Simulation summary

When Zn₄Mg₂Ca₂As₂Te₃Se₂ (R3m) is calculated with a fit to the RPA's screening (on r2SCAN's bands), the screening parameter is 1.21 Å⁻¹.
We ran a fit to the RPA's screening (on r2SCAN's bands) on LiBa4Lu3H6O6 (Im-3m) and found that its screening parameter is 1.31 Å⁻¹.
When Be15Al4O21 (Cm) is calculated with a fit to the RPA's screening (on r2SCAN's bands), the screening parameter is 1.51 Å⁻¹.
When SrO₃ (Aea2) is calculated with a fit to the RPA's screening (on r2SCAN's bands), the screening parameter is 1.43 Å⁻¹.
When Mg₅Ba₅Li₄K₆H₃₀ (R-3m) is calculated with a fit to the RPA's screening (on r2SCAN's bands), the screening parameter is 1.19 Å⁻¹.
We ran a fit to the RPA's screening (on r2SCAN's bands) on BiAl(BO3)2 (R-3) and found that its screening parameter is 1.43 Å⁻¹.
When CdCaGe₂N₄ (I-4) is calculated with a fit to the RPA's screening (on r2SCAN's bands), the screening parameter is 1.39 Å⁻¹.
When Be₃BN₃ (P6₃mc) is calculated with a fit to the RPA's screening (on r2SCAN's bands), the screening parameter is 1.53 Å⁻¹.